DFT results

vivianite (Fe3(PO4)2·8H2O) by r2SCAN+U+rVV10 -> splitting between the top valence band and the next same-spin band 0.46 eV, absolute VBM↑–VBM↓ separation 0.00 eV
SrEuH2I2 (space group P4mm, #99) by r2SCAN+rVV10 -> splitting between the top valence band and the next same-spin band 0.00 eV, absolute VBM↑–VBM↓ separation 2.33 eV
Tl2TcI4Cl2 (space group C2/m) by r2SCAN+rVV10 -> splitting between the top valence band and the next same-spin band 0.08 eV
Rb3Cu2MgCl9 (space group P-3m1, #164) by r2SCAN -> splitting between the top valence band and the next same-spin band 0.13 eV
Rb3Ac2PuSe6 (space group C2/m, #12) by r2SCAN+rVV10 -> splitting between the top valence band and the next same-spin band 0.11 eV, absolute VBM↑–VBM↓ separation 1.07 eV
CoGa2Se4 (space group I-4, #82) by r2SCAN -> splitting between the top valence band and the next same-spin band 0.10 eV
K2TlCrCl6 (space group P2_1/c, #14) by r2SCAN+U+rVV10 -> splitting between the top valence band and the next same-spin band 0.00 eV
MgV4O8 (space group C2) by r2SCAN+U -> splitting between the top valence band and the next same-spin band 0.31 eV
CuInTi4Se8 (space group R3m, #160) by r2SCAN -> splitting between the top valence band and the next same-spin band 0.00 eV
Mg6MnSe8 (space group Fm-3m, #225) by r2SCAN -> splitting between the top valence band and the next same-spin band 0.00 eV
Li4FeW2SbO12 (space group P1, #1) by r2SCAN+U -> splitting between the top valence band and the next same-spin band 0.17 eV
KEuCuH4 (space group P2_1/m, #11) by r2SCAN -> splitting between the top valence band and the next same-spin band 0.00 eV, absolute VBM↑–VBM↓ separation 1.78 eV